Calculated properties

## a-AlSiOxNy (Al:Si = 80:20, O:N = 56:44)
r2SCAN results
remark: a learned potential made the glass
static dielectric constant: 9.69

## a-SiAlYOxNy (Si:Al:Y = 66:17:17, O:N = 78:22)
r2SCAN with HSE06's shift results
remark: a learned potential made the glass
computed Eg (Tauc): 5.29 eV
index of refraction at 633 nm: 1.721